Calculated properties

- orthorhombic BaCa₂MgTe₄ (Cmcm): r2SCAN+rVV10 (remark: has imaginary modes; without LO-TO splitting) top optical phonon 289 cm⁻¹
- Zn2InCr3S8 (R-3m), at 300 K: r²SCAN median free path (heat carriers) 190 nm, median speed (heat carriers) 3.1 km/s, median lifetime (heat carriers) 57 ps
- ZnO (P3m1): r²SCAN highest phonon frequency 564 cm-1, highest longitudinal phonon frequency at gamma 564 cm-1, mean phonon frequency 318 cm-1, Debye temperature of the mean phonon frequency 611 K, widest phonon gap 114 cm-1, zero point energy 59.2 meV/atom [measured: ZnO (P63mc): zone-centre LO phonon 72 meV (approximate); ZnO (wurtzite, P63mc): Debye temperature 416 K (extrapolated to 0 K)]
- triclinic Ba₃Ge₂B₆O₁₆ (P-1): r²SCAN highest polar longitudinal frequency 1430 cm-1
- hexagonal Y₅Ge₃ (P6₃/mcm), temperature: 600 K: r²SCAN (remark: metallic, and in good metals electrons carry most of the heat; by r2SCAN, their part is 5.9 W/(m K) at 300 K; the lattice part leaves out scattering by electrons, so may be too high) lattice thermal conductivity 1.9 W/(m K), isotopically pure lattice thermal conductivity 1.9 W/(m K), lattice thermal conductivity in 100 nm grains 1.6 W/(m K), lattice thermal diffusivity 1.2 mm²/s, isochoric heat capacity 1.63 MJ/(m³ K), heat capacity weighted anharmonic linewidth percent of frequency 2.1
- monoclinic Ca₄Hf₄O₁₁ (Pm): r2SCAN + SOC (remark: The undoped crystal's own electrons and holes change the coefficient by 10 μV/K or more up to 10¹⁸ per cm³ at 900 K, and the second set's often at heavier doping and lower temperature too. Those values hang on the gap, and on giving electrons and holes the same relaxation time. r2SCAN usually makes a gap too narrow. HSE06 gives these bands a gap of 1.52 eV) undoped conductivity over relaxation time (best conducting, 600 K) 0.00078 ×10¹⁸ per Ω m s, undoped conductivity over relaxation time (best conducting, 900 K) 0.026 ×10¹⁸ per Ω m s, undoped conductivity over relaxation time (second, 600 K) 0.00065 ×10¹⁸ per Ω m s, undoped conductivity over relaxation time (second, 900 K) 0.025 ×10¹⁸ per Ω m s, undoped conductivity over relaxation time (third, 600 K) 0.00023 ×10¹⁸ per Ω m s, undoped conductivity over relaxation time (third, 900 K) 0.0083 ×10¹⁸ per Ω m s
- LaPdSbO6 (P312), at 600 K: r²SCAN median free path (heat carriers) 14 nm, median speed (heat carriers) 2.6 km/s, median lifetime (heat carriers) 5.7 ps
- orthorhombic NaCdSb (Pnma): HSE06 + SOC undoped Seebeck coefficient with scattering by density of states (300 K) -431 μV/K, undoped Seebeck coefficient with scattering by density of states (600 K) -309 μV/K, undoped Seebeck coefficient with scattering by density of states (900 K) -219 μV/K